An O vacancy (V_O) in ordered Hf0.5Zr0.5O2 [Pc] (ordered alloy, lowest-energy configuration for each charge state) was studied in DFT-HSE06 (remark: the supercell may bias an open shell's anisotropy; its two charges lie on unlike sites or axes; not checked against measurements), where its CTL (+1/0) referenced to the valence band edge, cell volume changed hydrostatically by -1.5% equals 3.839 eV, its CTL (+1/0) referenced to the valence band edge, cell volume changed hydrostatically by +1.5% equals 3.878 eV, its ε(+1/0) − E_VBM at -2% biaxial (001) strain equals 3.906 eV, its ε(+1/0) − E_VBM at +2% biaxial (001) strain equals 3.820 eV, its (+1/0) charge transition level above the VBM at -1% strain under uniaxial stress along [100] equals 3.843 eV and its (+1/0) charge transition level above the VBM at +1% strain under uniaxial stress along [100] equals 3.870 eV.

Interstitial Ti in 4H-SiC [P63mc] (in its lowest form at each charge) was studied in DFT-HSE06 (remark: not checked against measurements), where its CTL (+2/+1) referenced to the valence band edge, cell volume changed hydrostatically by -1.5% equals 1.852 eV, its CTL (+2/+1) referenced to the valence band edge, cell volume changed hydrostatically by +1.5% equals 1.854 eV, its ε(+2/+1) − E_VBM at -2% biaxial (001) strain equals 1.858 eV, its ε(+2/+1) − E_VBM at +2% biaxial (001) strain equals 1.674 eV, its thermodynamic transition level (+2/+1) relative to the valence band maximum, uniaxial stress along [100] giving -1% strain, energetically preferred orientation equals 1.802 eV and its thermodynamic transition level (+2/+1) relative to the valence band maximum, uniaxial stress along [100] giving +1% strain, energetically preferred orientation equals 1.799 eV.

Cu substituting for Mg (Cu_Mg) in B1 magnesia (ground-state structure at each charge state q) was studied in DFT-HSE06 (remark: the supercell may bias an open shell's anisotropy; not checked against measurements), where its CTL (+1/0) referenced to the valence band edge, cell volume changed hydrostatically by -1.5% equals 1.418 eV, its CTL (+1/0) referenced to the valence band edge, cell volume changed hydrostatically by +1.5% equals 1.366 eV, its (+1/0) transition level above the valence band maximum under -2% biaxial (001) in-plane strain, for the lowest-energy orientation equals 1.260 eV, its (+1/0) transition level above the valence band maximum under +2% biaxial (001) in-plane strain, for the lowest-energy orientation equals 1.226 eV, its thermodynamic transition level (+1/0) relative to the valence band maximum, uniaxial stress along [110] giving -1% strain, energetically preferred orientation equals 1.341 eV and its thermodynamic transition level (+1/0) relative to the valence band maximum, uniaxial stress along [110] giving +1% strain, energetically preferred orientation equals 1.313 eV.

An O vacancy (V_O) in hafnia (HfO2) [Pca21] (ground-state structure at each charge state q) was studied in DFT-HSE06 (remark: the supercell may bias an open shell's anisotropy; its two charges lie on unlike sites or axes; not checked against measurements), where its CTL (+2/+1) referenced to the valence band edge, cell volume changed hydrostatically by -1.5% equals 3.682 eV, its CTL (+2/+1) referenced to the valence band edge, cell volume changed hydrostatically by +1.5% equals 3.758 eV, its ε(+2/+1) − E_VBM at -2% biaxial (001) strain equals 3.497 eV, its (+2/+1) charge transition level above the VBM at -1% strain under uniaxial stress along [100] equals 3.702 eV and its (+2/+1) charge transition level above the VBM at +1% strain under uniaxial stress along [100] equals 3.743 eV.

Within DFT-HSE06, the N-N pair (N_i–N_i) in wurtzite aluminum nitride (ground-state structure at each charge state q) (remark: not checked against measurements) is found to have a CTL (+1/0) referenced to the valence band edge, cell volume changed hydrostatically by -1.5% of 2.661 eV, a CTL (+1/0) referenced to the valence band edge, cell volume changed hydrostatically by +1.5% of 2.678 eV, an ε(+1/0) − E_VBM at -2% biaxial (001) strain of 2.403 eV, an ε(+1/0) − E_VBM at +2% biaxial (001) strain of 2.905 eV, a thermodynamic transition level (+1/0) relative to the valence band maximum, uniaxial stress along [100] giving -1% strain, energetically preferred orientation of 2.680 eV and a thermodynamic transition level (+1/0) relative to the valence band maximum, uniaxial stress along [100] giving +1% strain, energetically preferred orientation of 2.744 eV.

Within DFT-HSE06, Be on Al's site in α-Al2O3 [R-3c] (in its lowest form at each charge) (remark: the supercell may bias an open shell's anisotropy; not checked against measurements) is found to have a CTL (+1/0) referenced to the valence band edge, cell volume changed hydrostatically by -1.5% of 0.802 eV, a CTL (+1/0) referenced to the valence band edge, cell volume changed hydrostatically by +1.5% of 0.860 eV, an ε(+1/0) − E_VBM at -2% biaxial (001) strain of 0.734 eV, an ε(+1/0) − E_VBM at +2% biaxial (001) strain of 0.739 eV, a thermodynamic transition level (+1/0) relative to the valence band maximum, uniaxial stress along [100] giving -1% strain, energetically preferred orientation of 0.809 eV and a thermodynamic transition level (+1/0) relative to the valence band maximum, uniaxial stress along [100] giving +1% strain, energetically preferred orientation of 0.811 eV.

Interstitial Os in diamond cubic Si [Fd-3m] (in its lowest form at each charge) was studied in DFT-HSE06, where its CTL (+1/0) referenced to the valence band edge, cell volume changed hydrostatically by -1.5% equals 0.349 eV, its CTL (+1/0) referenced to the valence band edge, cell volume changed hydrostatically by +1.5% equals 0.360 eV, its (+1/0) transition level above the valence band maximum under -2% biaxial (001) in-plane strain, for the lowest-energy orientation equals 0.311 eV, its (+1/0) transition level above the valence band maximum under +2% biaxial (001) in-plane strain, for the lowest-energy orientation equals 0.234 eV, its thermodynamic transition level (+1/0) relative to the valence band maximum, uniaxial stress along [110] giving -1% strain, energetically preferred orientation equals 0.294 eV and its thermodynamic transition level (+1/0) relative to the valence band maximum, uniaxial stress along [110] giving +1% strain, energetically preferred orientation equals 0.327 eV.

Within DFT-HSE06, Si on Ga's site next to interstitial H in wurtzite GaN [P63mc] (in its lowest form at each charge) (remark: the pair may not be bound; not checked against measurements) is found to have a CTL (+2/0) referenced to the valence band edge, cell volume changed hydrostatically by -1.5% of 2.277 eV, a CTL (+2/0) referenced to the valence band edge, cell volume changed hydrostatically by +1.5% of 2.375 eV, an ε(+2/0) − E_VBM at -2% biaxial (001) strain of 2.161 eV, an ε(+2/0) − E_VBM at +2% biaxial (001) strain of 2.339 eV, a thermodynamic transition level (+2/0) relative to the valence band maximum, uniaxial stress along [100] giving -1% strain, energetically preferred orientation of 2.260 eV and a thermodynamic transition level (+2/0) relative to the valence band maximum, uniaxial stress along [100] giving +1% strain, energetically preferred orientation of 2.309 eV.

Within DFT-HSE06, B substituting for Si (B_Si) in disilicon dinitride oxide (Si2N2O) [Cmc21] (ground-state structure at each charge state q) (remark: the supercell may bias an open shell's anisotropy; not checked against measurements) is found to have a CTL (0/-1) referenced to the valence band edge, cell volume changed hydrostatically by -1.5% of 1.097 eV, a CTL (0/-1) referenced to the valence band edge, cell volume changed hydrostatically by +1.5% of 1.044 eV, an ε(0/-1) − E_VBM at -2% biaxial (001) strain of 1.204 eV, an ε(0/-1) − E_VBM at +2% biaxial (001) strain of 1.015 eV, a (0/-1) charge transition level above the VBM at -1% strain under uniaxial stress along [100] of 1.100 eV and a (0/-1) charge transition level above the VBM at +1% strain under uniaxial stress along [100] of 1.033 eV.

Within DFT-HSE06, substitutional technetium on the gallium site in InGaZnO₄ [P2/m] (ordered cation distribution, stable (not metastable) configuration for each charge state) (remark: the supercell may bias an open shell's anisotropy; not checked against measurements) is found to have a CTL (+2/+1) referenced to the valence band edge, cell volume changed hydrostatically by -1.5% of 2.044 eV, a CTL (+2/+1) referenced to the valence band edge, cell volume changed hydrostatically by +1.5% of 2.120 eV, an ε(+2/+1) − E_VBM at -2% biaxial (001) strain of 2.196 eV, an ε(+2/+1) − E_VBM at +2% biaxial (001) strain of 1.994 eV, a (+2/+1) charge transition level above the VBM at -1% strain under uniaxial stress along [100] of 2.045 eV and a (+2/+1) charge transition level above the VBM at +1% strain under uniaxial stress along [100] of 2.121 eV.

Within DFT-HSE06, a vacancy of Si in beta-Si3N4 [P63/m] (in its lowest form at each charge) (remark: the supercell may bias an open shell's anisotropy; not checked against measurements) is found to have a CTL (0/-1) referenced to the valence band edge, cell volume changed hydrostatically by -1.5% of 1.205 eV, a CTL (0/-1) referenced to the valence band edge, cell volume changed hydrostatically by +1.5% of 1.203 eV, an ε(0/-1) − E_VBM at -2% biaxial (001) strain of 1.198 eV, an ε(0/-1) − E_VBM at +2% biaxial (001) strain of 1.210 eV, a thermodynamic transition level (0/-1) relative to the valence band maximum, uniaxial stress along [100] giving -1% strain, energetically preferred orientation of 1.208 eV and a thermodynamic transition level (0/-1) relative to the valence band maximum, uniaxial stress along [100] giving +1% strain, energetically preferred orientation of 1.163 eV.

Within DFT-HSE06, an arsenic–gallium divacancy (V_As–V_Ga) in zinc blende gallium(III) arsenide [F-43m] (ground-state structure at each charge state q) is found to have a CTL (0/-2) referenced to the valence band edge, cell volume changed hydrostatically by -1.5% of 0.687 eV, a CTL (0/-2) referenced to the valence band edge, cell volume changed hydrostatically by +1.5% of 0.860 eV, a (0/-2) transition level above the valence band maximum under -2% biaxial (001) in-plane strain, for the lowest-energy orientation of 0.489 eV, a (0/-2) transition level above the valence band maximum under +2% biaxial (001) in-plane strain, for the lowest-energy orientation of 0.734 eV, a thermodynamic transition level (0/-2) relative to the valence band maximum, uniaxial stress along [110] giving -1% strain, energetically preferred orientation of 0.647 eV and a thermodynamic transition level (0/-2) relative to the valence band maximum, uniaxial stress along [110] giving +1% strain, energetically preferred orientation of 0.770 eV.

Within DFT-HSE06, Os substituting for Zr (Os_Zr) in monoclinic zirconium dioxide [P21/c] (ground-state structure at each charge state q) (remark: the supercell may bias an open shell's anisotropy; not checked against measurements) is found to have a CTL (+1/0) referenced to the valence band edge, cell volume changed hydrostatically by -1.5% of 2.775 eV, a CTL (+1/0) referenced to the valence band edge, cell volume changed hydrostatically by +1.5% of 2.776 eV, an ε(+1/0) − E_VBM at -2% biaxial (001) strain of 2.920 eV, an ε(+1/0) − E_VBM at +2% biaxial (001) strain of 2.693 eV, a (+1/0) charge transition level above the VBM at -1% strain under uniaxial stress along [100] of 2.798 eV and a (+1/0) charge transition level above the VBM at +1% strain under uniaxial stress along [100] of 2.736 eV.

Te substituting for O (Te_O) in alpha-quartz silicon dioxide [P3221] (ground-state structure at each charge state q) was studied in DFT-HSE06 (remark: the supercell may bias an open shell's anisotropy; not checked against measurements), where its CTL (+1/0) referenced to the valence band edge, cell volume changed hydrostatically by -1.5% equals 2.807 eV, its CTL (+1/0) referenced to the valence band edge, cell volume changed hydrostatically by +1.5% equals 2.697 eV, its ε(+1/0) − E_VBM at -2% biaxial (001) strain equals 2.894 eV, its ε(+1/0) − E_VBM at +2% biaxial (001) strain equals 2.587 eV, its thermodynamic transition level (+1/0) relative to the valence band maximum, uniaxial stress along [100] giving -1% strain, energetically preferred orientation equals 2.786 eV and its thermodynamic transition level (+1/0) relative to the valence band maximum, uniaxial stress along [100] giving +1% strain, energetically preferred orientation equals 2.712 eV.

The Si-vacancy pair (Si_Ge–V_Ge) in tetragonal germania (ground-state structure at each charge state q) was studied in DFT-HSE06 (remark: the supercell may bias an open shell's anisotropy; not checked against measurements), where its CTL (-2/-3) referenced to the valence band edge, cell volume changed hydrostatically by -1.5% equals 1.793 eV, its CTL (-2/-3) referenced to the valence band edge, cell volume changed hydrostatically by +1.5% equals 1.733 eV, its ε(-2/-3) − E_VBM at -2% biaxial (001) strain equals 1.818 eV, its ε(-2/-3) − E_VBM at +2% biaxial (001) strain equals 1.723 eV, its thermodynamic transition level (-2/-3) relative to the valence band maximum, uniaxial stress along [100] giving -1% strain, energetically preferred orientation equals 1.785 eV and its thermodynamic transition level (-2/-3) relative to the valence band maximum, uniaxial stress along [100] giving +1% strain, energetically preferred orientation equals 1.772 eV.

Within DFT-HSE06, a vacancy of O next to a vacancy of O in cubic Y2O3 [Ia-3] (in its lowest form at each charge) (remark: the supercell may bias an open shell's anisotropy; not checked against measurements) is found to have a CTL (0/-1) referenced to the valence band edge, cell volume changed hydrostatically by -1.5% of 5.261 eV, a CTL (0/-1) referenced to the valence band edge, cell volume changed hydrostatically by +1.5% of 5.201 eV, a (0/-1) transition level above the valence band maximum under -2% biaxial (001) in-plane strain, for the lowest-energy orientation of 5.257 eV, a (0/-1) transition level above the valence band maximum under +2% biaxial (001) in-plane strain, for the lowest-energy orientation of 5.139 eV, a thermodynamic transition level (0/-1) relative to the valence band maximum, uniaxial stress along [110] giving -1% strain, energetically preferred orientation of 5.224 eV and a thermodynamic transition level (0/-1) relative to the valence band maximum, uniaxial stress along [110] giving +1% strain, energetically preferred orientation of 5.213 eV.